First-principles data

| formula | system | theory | remark | result |
|---|---|---|---|---|
| bare (100) face of TiN | reaction [CH3O]* + Mo(PhEt)2 → [CH3O]Mo(PhEt)* + PhEt (Mo(PhEt)2 = bis(ethylbenzene)molybdenum) at a full inhibitor layer of trimethoxy(propyl)silane (bound by Si(nPr)(OMe)3 → SiC5H13O2* + CH3O*; 1.7 per nm²), less one molecule per cell,, at a gas pressure of 10 Pa, in a 1.78 nm² simulation cell | transition-state theory on r2SCAN+rVV10 | not checked against measurements; from a constrained structure, not a true saddle; its electronic state is in doubt; with estimated vibrations | log10 of the net rate per site in s⁻¹ at 150 °C, ignoring competing reactions -20.2; log10 of the net rate per site in s⁻¹ at 250 °C, ignoring competing reactions -16.7; log10 of the net rate per site in s⁻¹ at 350 °C, ignoring competing reactions -14.2 |
| bare W(110) | reaction HfCp2Cl2 → Hf(C5H5)2Cl* + Cl* (HfCp2Cl2 = dichlorobis(cyclopentadienyl)hafnium) at a full inhibitor layer of butanethiol (bound by BuSH → C4H9* + S* + ½ H2; 2.7 per nm²), less one molecule per cell,, 1.48 nm² cell, gas at 10 Pa | transition-state theory on rev-vdW-DF2//r2SCAN+rVV10 | not checked against measurements; other bonds change too; the inhibitors move aside, over an unknown barrier; the product can fall back, so it assumes a further step that takes 1 s; with estimated vibrations | log10 of the net rate per site in s⁻¹ at 150 °C, ignoring competing reactions -3.6; log10 of the net rate per site in s⁻¹ at 250 °C, ignoring competing reactions -5.8; log10 of the net rate per site in s⁻¹ at 350 °C, ignoring competing reactions -7.2 |
| amorphous Al<sub>2</sub>O<sub>3</sub> film surface with an areal OH density of 7.2/nm² | reaction C4H10O3P* + H* → BuPO3H2 at a full inhibitor layer of butylphosphonic acid (bound by BuPO3H2 + OH* → PC4H10O3* + H2O; 5.4 per nm²), slab cell with a surface area of 1.11 nm² | transition-state theory on optB88-vdW//r2SCAN+rVV10 | r2SCAN+rVV10 missed its lab check on layers' densities and losses; a higher saddle may lie on the way; one patch of a glass that a learned potential made; other bonds change too; the loss may only thin the layer; the slab has a lower form | log10 of the net rate per site in s⁻¹ at 150 °C, ignoring competing reactions 0.5; log10 of the net rate per site in s⁻¹ at 250 °C, ignoring competing reactions 2.9; log10 of the net rate per site in s⁻¹ at 350 °C, ignoring competing reactions 4.5; log10 of the net rate per site in s⁻¹ at 450 °C, ignoring competing reactions 5.7 |
| a-MoO<sub>3</sub> surface (4.1 OH nm⁻²) representing the native oxide of molybdenum | reaction [C4H9O3P]H* + HfCl4 → [C4H9O3P]HfCl3* + HCl at a full inhibitor layer of butylphosphonic acid (bound by BuPO3H2 + OH* → PC4H10O3* + H2O; 3.4 per nm²), at a gas pressure of 10 Pa, in a 1.46 nm² simulation cell | transition-state theory on r2SCAN+rVV10 | not checked against measurements; a chelated product may be lower; a structure isn't fully relaxed; from a constrained structure, not a true saddle; one patch of a glass that a learned potential made; with estimated vibrations | log10 of the net rate per site in s⁻¹ at 150 °C, ignoring competing reactions 4.2; log10 of the net rate per site in s⁻¹ at 250 °C, ignoring competing reactions 4.1; log10 of the net rate per site in s⁻¹ at 350 °C, ignoring competing reactions 4.1 |
| SiOCH model surface of methylated a-SiO<sub>2</sub> (2.8 Si-CH<sub>3</sub>/nm², 1.4 OH/nm²) | reaction O-H* + MoO2Br2 → O-MoOBr2(OH)*, at a gas pressure of 10 Pa, in a 1.45 nm² simulation cell | transition-state theory on HSE06-D3(BJ)//r2SCAN+rVV10 | r2SCAN+rVV10 missed its lab check on sticking probabilities; one patch of a glass that a learned potential made; the product can fall back, so it assumes a further step that takes 1 s; the slab may have a lower form; with estimated vibrations | log10 of the net rate per site in s⁻¹ at 150 °C, ignoring competing reactions -6.8; log10 of the net rate per site in s⁻¹ at 250 °C, ignoring competing reactions -8.2; log10 of the net rate per site in s⁻¹ at 350 °C, ignoring competing reactions -9.2; log10 of the net rate per site in s⁻¹ at 450 °C, ignoring competing reactions -9.9 |
| pristine Ru(0001) | reaction [C5H6O2]H* + HfCp(NMe2)3 → [C5H6O2]Hf(C5H5)(NMe2)2* + HNMe2 (HfCp(NMe2)3 = (cyclopentadienyl)tris(dimethylamido)hafnium) at a full inhibitor layer of acetylacetone (enol) (bound by Hacac → C5H7O2* + ½ H2; 2.5 per nm²), less one molecule per cell,, at a gas pressure of 10 Pa, in a 1.57 nm² simulation cell | transition-state theory on r2SCAN+rVV10 | not checked against measurements; with estimated vibrations | log10 of the net rate per site in s⁻¹ at 150 °C, ignoring competing reactions 4.1; log10 of the net rate per site in s⁻¹ at 250 °C, ignoring competing reactions 2.9; log10 of the net rate per site in s⁻¹ at 350 °C, ignoring competing reactions 1.4 |
| amorphous HfO<sub>2</sub> film surface with an areal OH density of 6.7/nm² | reaction O-[C8H11O2Si]* + Hf(NMe2)4 → O-Hf(NMe2)3* + [C8H11O2Si]NMe2* (Hf(NMe2)4 = tetrakis(dimethylamido)hafnium) at a full inhibitor layer of trimethoxy(phenyl)silane (bound by SiPh(OMe)3 + H* → SiC8H11O2* + CH4O; 2.5 per nm²), less one molecule per cell,, at a gas pressure of 10 Pa, in a 1.19 nm² simulation cell | transition-state theory on rev-vdW-DF2//r2SCAN+rVV10 | not checked against measurements; an unconfirmed saddle; one patch of a glass that a learned potential made; the product can fall back, so it assumes a further step that takes 1 s; the reference layer relaxed to a lower form; with estimated vibrations | log10 of the net rate per site in s⁻¹ at 150 °C, ignoring competing reactions -27.6; log10 of the net rate per site in s⁻¹ at 250 °C, ignoring competing reactions -26.3; log10 of the net rate per site in s⁻¹ at 350 °C, ignoring competing reactions -25.4 |
| amorphous Si<sub>3</sub>N<sub>4</sub> film surface with NH<sub>2</sub> and NH site densities of 4.3 and 4.3 nm⁻², respectively | reaction NH2* + MeSH → SMe* + NH3 (MeSH = methanethiol), at a gas pressure of 10 Pa, in a 1.16 nm² simulation cell | transition-state theory on rev-vdW-DF2//r2SCAN+rVV10 | this method missed its lab check on sticking probabilities; its edge-sharing tetrahedra may be unusually reactive; one patch of a glass that a learned potential made; the slab has a lower form | log10 of the net rate per site in s⁻¹ at 150 °C, ignoring competing reactions -6.9; log10 of the net rate per site in s⁻¹ at 250 °C, ignoring competing reactions -5.6; log10 of the net rate per site in s⁻¹ at 350 °C, ignoring competing reactions -4.7; log10 of the net rate per site in s⁻¹ at 450 °C, ignoring competing reactions -4.0 |
| pristine Mo(110) | reaction MoCl5 → MoCl4* + Cl* at a full inhibitor layer of butyl(dimethylamino)dimethylsilane (bound by SiMe2(nBu)(NMe2) → SiC8H20N* + ½ H2; 2.0 per nm²), less one molecule per cell,, at a gas pressure of 10 Pa, in a 1.54 nm² simulation cell | transition-state theory on optB88-vdW//r2SCAN+rVV10 | not checked against measurements; from a constrained structure, not a true saddle; its electronic state is in doubt; other bonds change too; with estimated vibrations | log10 of the net rate per site in s⁻¹ at 250 °C, ignoring competing reactions 4.1; log10 of the net rate per site in s⁻¹ at 400 °C, ignoring competing reactions 4.1; log10 of the net rate per site in s⁻¹ at 550 °C, ignoring competing reactions 4.0 |
| pristine Cu(111) | reaction EtI → C2H4I* + H* (by C-H scission; EtI = iodoethane), at a gas pressure of 10 Pa, in a 0.88 nm² simulation cell | transition-state theory on rev-vdW-DF2//r2SCAN+rVV10 | this method missed its lab check on sticking probabilities; a lower path may exist; assumes that the H is carried off; with estimated vibrations | log10 of the net rate per site in s⁻¹ at 150 °C, ignoring competing reactions -8.5; log10 of the net rate per site in s⁻¹ at 250 °C, ignoring competing reactions -6.6; log10 of the net rate per site in s⁻¹ at 350 °C, ignoring competing reactions -5.2; log10 of the net rate per site in s⁻¹ at 450 °C, ignoring competing reactions -4.2 |
| Si(100)-(2×1), with one OH and one H on each dimer, and every OH on the same side of the row | reaction O-H* + SiMe3(NMe2) → O-SiMe3* + HNMe2 (SiMe3(NMe2) = (dimethylamino)trimethylsilane), 1.18 nm² cell, gas at 10 Pa | transition-state theory on optB88-vdW//r2SCAN+rVV10 | r2SCAN+rVV10 missed its lab check on sticking probabilities | log10 of the net rate per site in s⁻¹ at 150 °C, ignoring competing reactions 0.9; log10 of the net rate per site in s⁻¹ at 250 °C, ignoring competing reactions 0.3; log10 of the net rate per site in s⁻¹ at 350 °C, ignoring competing reactions -0.2; log10 of the net rate per site in s⁻¹ at 450 °C, ignoring competing reactions -0.4 |
| amorphous Ta<sub>2</sub>O<sub>5</sub> film surface with an areal OH density of 4.7/nm² | reaction O-H* + MoO2Cl2 → O-MoOCl2(OH)* at a full inhibitor layer of bis(dimethylamino)dimethylsilane (bound by SiMe2(NMe2)2 + H* → SiC4H12N* + C2H7N; 3.1 per nm²), less one molecule per cell,, at a gas pressure of 10 Pa, in a 1.27 nm² simulation cell | transition-state theory on HSE06-D3(BJ)//r2SCAN+rVV10 | not checked against measurements; one patch of a glass that a learned potential made; other bonds change too; the product can fall back, so it assumes a further step that takes 1 s; the slab has a lower form; with estimated vibrations | log10 of the net rate per site in s⁻¹ at 250 °C, ignoring competing reactions -6.2; log10 of the net rate per site in s⁻¹ at 400 °C, ignoring competing reactions -7.9; log10 of the net rate per site in s⁻¹ at 550 °C, ignoring competing reactions -8.9 |
| Cu<sub>2</sub>O(100) slab with 5.6 bridge-bonded OH per nm² (native Cu oxide model) | reaction C5H7O2* + H2 → Hacac + H* at a full inhibitor layer of acetylacetone (enol) (bound by Hacac + OH* → C5H7O2* + H2O; 2.8 per nm²), at a gas pressure of 10 Pa, in a 1.43 nm² simulation cell | transition-state theory on rev-vdW-DF2//r2SCAN+rVV10 | r2SCAN+rVV10 missed its lab check on layers' densities and losses; a higher saddle may lie on the way | log10 of the net rate per site in s⁻¹ at 150 °C, ignoring competing reactions -8.5; log10 of the net rate per site in s⁻¹ at 250 °C, ignoring competing reactions -6.3; log10 of the net rate per site in s⁻¹ at 350 °C, ignoring competing reactions -4.8; log10 of the net rate per site in s⁻¹ at 450 °C, ignoring competing reactions -3.7 |
| hydroxylated monoclinic ZrO<sub>2</sub>(-111) facet bearing 4.5 bridging OH groups per square nanometer | reaction MoCl5 → MoCl4* + Cl* at a full inhibitor layer of acetic acid (bound by AcOH + OH* → C2H3O2* + H2O; 4.5 per nm²), less one molecule per cell,, at a gas pressure of 10 Pa, in a 1.33 nm² simulation cell | transition-state theory on rev-vdW-DF2//r2SCAN+rVV10 | not checked against measurements; a higher saddle may lie on the way; an unconfirmed saddle; the product can fall back, so it assumes a further step that takes 1 s; with estimated vibrations | log10 of the net rate per site in s⁻¹ at 250 °C, ignoring competing reactions -9.9; log10 of the net rate per site in s⁻¹ at 400 °C, ignoring competing reactions -10.8; log10 of the net rate per site in s⁻¹ at 550 °C, ignoring competing reactions -11.4 |